First-principles data

trigonal Y15Ge32 (space group P321) by r2SCAN → shear elastic modulus 46 GPa, tensile modulus 114 GPa